Computed values

We ran vdW-DF-cx on Bi2NbCaO8 (Cmmm) (remark: doubtful: it includes the strain energy of another functional's geometry) and found that its formation energy per atom is -1.94 eV per atom. When GaIn4As5 (I-4m2) is calculated with DFT (PBEsol), the formation energy per atom is -0.20 eV per atom. When TlSe-type GaInTe2 is calculated with PET-OMat-S (machine-learned potential), the formation energy per atom is -0.31 eV per atom. When TaSn2S3Se3 (Cm) is calculated with r²SCAN+D3(BJ), the formation energy per atom is -0.66 eV per atom.